crystal; symmetry; case; method; remark; result
amorphous In-Ga mixed oxide with a molar In-to-Ga ratio of 3:1; -; "In atom (bonded to 5 O and 1 H; to 6 O without the defect; 2.07 Å from the defect) at an O vacancy holding two H (charge 0; as two H on metals; the missing O was bonded to 2 In and 2 Ga; nearest metals Ga at 2.1 Å, In at 2.1 Å, Ga at 2.2 Å, In at 2.5 Å and Ga at 3.3 Å)"; HSE06 on r2SCAN geometries; "such values missed their lab check, which had only other elements; a learned potential made the glass; the sign means little, as η is near 1"; C_Q(¹¹⁵In) -224 MHz
gas-phase dissociation SiF(NMe2)3 → Si(NMe2)3 + F; -; -; r2SCAN-D4//ωB97X-D3(BJ); not checked against measurements; bond strength (BDE, 0 K) 6.82 eV
amorphous InGaZnO4 (cooled at 270 K/ps); -; "Ga atom (bonded to 5 O; 3.66 Å from the defect) at an O vacancy (charge 0; the missing O was bonded to 1 In and 3 Zn; nearest metals In at 1.4 Å, Zn at 1.7 Å, Zn at 2.1 Å, Zn at 2.4 Å and Ga at 3.7 Å)"; DFT (r2SCAN); "not checked against measurements; a learned potential made the glass; with the core hole its sign may differ"; "initial-state gallium 1s core-electron binding energy minus its mean value in the film without defects -0.15 eV; defect-induced initial-state shift in the Ga 1s binding energy of the same atom 0.14 eV"
OH-terminated amorphous SiO₂ (4.1 OH nm⁻²); -; "reaction [C4H10O3P]* + Mo(CO)6 → [C4H10O3P]Mo(CO)5* + CO at a full inhibitor layer of butylphosphonic acid (bound by BuPO3H2 + OH* → PC4H10O3* + H2O; 3.4 per nm²), 1.45 nm² periodic slab, gas held at 10 Pa"; transition-state theory on ωB97M-V//r2SCAN+rVV10; "not checked against measurements; an unconfirmed saddle; one patch of a glass that a learned potential made; the separated products may be too high; the slab has a lower form; with estimated vibrations"; "log₁₀ of the net reaction rate per surface site (s⁻¹) at 150 °C, side reactions ignored -6.0; log₁₀ of the net reaction rate per surface site (s⁻¹) at 250 °C, side reactions ignored -4.8; log₁₀ of the net reaction rate per surface site (s⁻¹) at 350 °C, side reactions ignored -3.9"
CuAl₂; I4/mcm; Ti atom occupying a Cu lattice site; optB86b-vdW on r2SCAN geometries; not checked against measurements; E_sol(Ti), μ_Ti = E_bulk(Ti), μ_Cu = E_bulk(Cu) 1.10 eV
Al adatom on a freestanding 1T-phase PtS₂ monolayer; -; -; rev-vdW-DF2; "the same atoms are lower as another defect; not checked against measurements"; binding energy of the free neutral atom to the sheet (positive if bound) 2.20 eV
bare Mo(110); -; "surface Mo atom (bonded to 10 Mo, and to C of the adsorbate; level with the adsorbate-free surface's top heavy atom; one of 2 alike) beside intact adsorbed PhSH, coverage 0.89 per nm²"; PBEsol ΔSCF on r2SCAN+rVV10 geometries; "its lab check passed, but had no case like this; at best metastable, as a reacted form is lower"; "Mo 3d5/2 binding energy (referenced to the Fermi level, calibrated to one measured line) 227.70 eV; Mo 3d5/2 binding energy shift relative to the substrate peak -0.20 eV"
the gas-phase protolysis AlCl3 + HI → AlCl2I + HCl; -; -; ωB97M-V//ωB97X-D3(BJ); "this method missed its lab check on activation energies; the saddle lies below the separated products"; activation enthalpy ΔH‡ at 298 K for the singlet pathway from isolated reactants 3.3 kJ/mol
atomic C on N-precovered Ru(0001) (3.9 N/nm²); -; 1.02 nm² surface supercell; r2SCAN+rVV10//rev-vdW-DF2; "the same calculation in rev-vdW-DF2 missed its lab check on clean surfaces; the layer rearranges into a higher form than its reference, and a lower one may exist; the search may have missed a lower arrangement of the layer"; "formation energy referenced to gas-phase CH₄ and H₂ 2.10 eV; ΔE_ads relative to the clean surface (positive = weaker adsorption) 0.97 eV"
wurtzite AlN with B on 8.33% of the cation sites and La on 8.33% of the cation sites; -; stress-free, one quasi-random Al40B4La4N48 cell; hybrid DFT (HSE06); -; "ε⊥^S (static, E ⊥ c) 10.19; low-frequency dielectric constant for E ∥ c, clamped cell 11.30"
gas-phase reaction CH3CH(CH3)NCHCH3 → CH3CHCH2 + CH3CHNH; -; -; r2SCAN+rVV10//PBE0-D3(BJ); the same calculation in ωB97M-V missed its lab check on main-group barriers; one-step enthalpy of activation, 298 K 249.4 kJ/mol
the gas-phase addition WO2Cl2 + SiH4 → WO(SiH3)(OH)Cl2; -; -; ωB97X-D3(BJ); -; "S(products) − S(reactants) at 298 K and 1 bar -131.2 J/(mol K); ZPE contribution to the enthalpy of reaction 11.0 kJ/mol"
non-crystalline In–Ga–Zn oxide with [In]:[Ga]:[Zn] = 1:3:6; -; O atom (bonded to 1 Ga and 3 Zn at 1.89 to 2.13 Å), melt-quench model no. 2, without defects; r2SCAN with semicore states; "such values missed their lab check; a learned potential made the glass"; nuclear quadrupole coupling constant C_Q of ¹⁷O 2.19 MHz
clean (010)-oriented NiSi surface (Pnma convention, b shorter than a and c); -; reacted SiH2 (split into SiH (on Ni and Si) and H (on Ni)), adsorbate coverage of 0.89 per nm²; r2SCAN on r2SCAN+rVV10 geometries; "the thin slab distorts; the surface is metastable, as it has a lower form; other products may be lower"; electron work function (EWF) with adsorbate 4.76 eV
delta-AuSn; P63/mmc; (10-10) top surface, current along [-12-10], single crystal with fully diffuse surfaces; r2SCAN + a Boltzmann size-effect model; "not checked against measurements; its bulk resistivity comes from a calculation that missed its lab check"; "square-wire resistivity at 295 K and 5 nm linewidth 33.7 micro-ohm cm; square-wire resistivity at 295 K and 10 nm linewidth 22.0 micro-ohm cm; square-wire resistivity at 295 K and 20 nm linewidth 16.2 micro-ohm cm"
dissociation of adsorbed Al(C₂H₅)Cl into adsorbed AlCl and C₂H₅ on the Al-terminated Al₃Ta(110) surface; -; -; harmonic transition-state theory on rev-vdW-DF2; "this method missed its lab check on barriers; no saddle, and the path may rise further"; "log₁₀ of the forward rate constant kf (s⁻¹) at 200 °C 6.4; log₁₀ of the forward rate constant kf (s⁻¹) at 300 °C 7.5; log₁₀ of the forward rate constant kf (s⁻¹) at 400 °C 8.2; log10 kb (s⁻¹ per site, unit coverages) at 300 °C 12.8"
single WS₂ sheet placed on a single polar sheet of CuInP₂Se₆; -; cells: 2×2 on 1×1, strained to fit: polar layer, polar-layer dipole: away from WS₂, contact side: Cu-free; optB86b-vdW; not checked against measurements; "valence band maximum with respect to the top-surface vacuum level -5.756 eV; CBM energy referenced to the top-surface vacuum level -4.721 eV"
the aqueous cleavage of the Si-O bond of Si(OH)3-OSi(OH)3 (a cluster model of SiO2) by HF with HCl; -; 3 further explicit waters, etchant at 1 mol/L, its parts already together, associative path; r2SCAN-D4/SMD//B3LYP-D4; "this method missed its lab check; in ωB97M-V/SMD it lies below a neighboring minimum, so is no barrier from that side"; G(TS2) − G(separated reactants) for H transfer at 25 °C 18.2 kJ/mol
gallium and tantalum co-doped Hf₀.₅Zr₀.₅O₂, monoclinic P21/c polymorph, 3.12% and 3.12% of cation sites respectively; -; unstressed, disorder represented by a single Hf₁₅Zr₁₅GaTaO₆₄ quasirandom cell; DFT (LDA); not checked against measurements; calculated bandgap energy (counting any defect levels) 3.56 eV
amorphous Si2N2O with 1.7 NH2, 3.4 OH and 3.4 NH per nm²; -; tetrakis(dimethylamido)hafnium adsorbed, 1.18 nm² cell, gas at 10 Pa; transition-state theory on HSE06-D3(BJ)//r2SCAN+rVV10; "not checked against measurements; crowded by its periodic images; one patch of a glass that a learned potential made; the adsorbed molecule has a nearly broken bond; the slab has a lower form"; log10(equilibrium coverage) of the molecularly adsorbed species at 250 °C, as a fraction of sites and with reactions neglected -7.2
surface reaction C₂H₅(ads) + O(ads) → C₂H₄(ads) + OH(ads) on Ni(111); -; -; RPBE//rev-vdW-DF2; not checked against measurements; energy of reaction with all species adsorbed separately 0.01 eV
I/Ir(111) with 7.9 I atoms nm⁻² adsorbed on the originally clean surface; -; reaction HI(g) → I(surface) + 1/2 H2(g), surface unit cell of 0.76 nm²; rev-vdW-DF2//r2SCAN+rVV10; r2SCAN+rVV10 missed its lab check; cumulative average reaction energy up to this coverage, starting from zero -1.28 eV
Σ7 (111) twist grain boundary in rock-salt MgO; -; -; hybrid DFT (HSE06); not checked against measurements; grain boundary energy per unit area 1.463 J/m²
amorphous SiCN:H with a hydrogen content of 39 at.% (simulation cell Si₃₆N₂₂C₂₈H₅₄); -; reaction Si-H + CH3OH → Si-OCH3 + H2 of one molecule with one Si-H bond, lowest obtained in a survey of bonds of the same type; PBE0-D3(BJ) on r2SCAN+rVV10 geometries; "the same calculation in r2SCAN+rVV10 missed its lab check on reaction energies; the glass is a bond-switching model"; reaction energy ΔE (from the isolated molecule and bare glass, byproduct released as gas, negative if favorable) -1.11 eV
RuAl; Pm-3m; Ti on Ru's site at the antiphase boundary on (110), displacement vector 1/2[1-11], after lateral displacement from the ideal structure; RPBE on r2SCAN geometries; not checked against measurements; "ΔE_seg (site adjacent to the fault plane, nearest position, negative = segregation favored) -0.047 eV; segregation energy at the lowest-energy site near the fault (negative = bound) -0.041 eV"
m-HfO₂; -; Os atom occupying a Hf lattice site, spin magnetic moments of 1 and 0 μB in charge states -3 and -4, respectively, metastable in charge state -3; hybrid DFT (HSE06); "one charge is never the lowest (negative U); such energies were too low in their lab check"; "vertical emission energy for recombination of a conduction band electron with the defect in charge state -3 0.47 eV; E_abs for electron photoemission to the conduction band from q = -4 (vertical) 2.35 eV"
an isolated pair of neutral V and Ru atoms; -; lowest electronic state found, relative to the separate atoms; scalar-relativistic LDA; not checked against measurements; "pair potential V(r) at r = 0.25 Å 10341.1 eV; pair potential V(r) at r = 0.3 Å 6815.8 eV; pair potential V(r) at r = 0.35 Å 4550.9 eV; pair potential V(r) at r = 0.4 Å 3170.7 eV; pair potential V(r) at r = 0.45 Å 2275.7 eV; pair potential V(r) at r = 0.5 Å 1669.0 eV"
the aqueous cleavage of the Si-O bond of Si(OSiH3)2(CH3)-OSiH3 (a cluster model of a low-k organosilicate) by NH2OH (by its O); -; 3 further explicit waters, etchant at 1 mol/L, associative path; ωB97M-V/SMD//B3LYP-D4; this method missed its lab check; "maximum Gibbs energy rise from the reactants or any minimum to a later transition state at 25 °C 97.9 kJ/mol; lg(k/s⁻¹) per bond from Eyring theory at 25 °C and c(etchant) = 1 mol/L -4.4; Eyring log(k2/M⁻¹ s⁻¹) per bond at 25 °C and infinite dilution -4.4"
Nb(110) at a terrace loading of 7.3 F/nm²; -; etch step *NbF4 + *F → NbF5(g) (the Nb is an adatom, and takes F from the terrace), surface unit cell of 1.23 nm²; r2SCAN+rVV10; not checked against measurements; "reaction energy with the separated products as the final state 3.80 eV; reaction energy with the adsorbed products as the final state 0.63 eV; desorption energy of the volatile product 3.17 eV; ΔEr to the lowest-energy adsorbed product found 0.55 eV; energy to desorb the gaseous product from its lowest-energy adsorbed form found 3.25 eV"
gas-phase reaction GeEtCl3 → GeHCl3 + C2H4; -; -; ωB97M-V//PBE0-D3(BJ); not checked against measurements; "Δ‡H at 298 K (one step) 360.7 kJ/mol; Δ‡G (one step, 298 K, 1 bar) 365 kJ/mol; Δ‡G (one step, 500 K, 1 bar) 368 kJ/mol; Δ‡G (one step, 700 K, 1 bar) 370 kJ/mol"
Ni2Si; Pnma; (101) surface, outer planes as cut: Si/Si/Ni/Ni at depths of 0.0/0.8/1.1/1.4 Å, axes: 5.0 × 3.7 × 7.0 Å; RPBE//rev-vdW-DF2; not checked against measurements; specific surface energy (at mid-range chemical potentials) 1.79 J/m²
formation of the RhF(NH₂)⁺/F⁻ ion pair in electron collisions with free RhF₂(NH₂) molecules; -; -; ωB97M-V//ωB97X-D3(BJ); "not checked against measurements; a ground state's spin is unsure"; thermochemical threshold Eth(0 K) 9.24 eV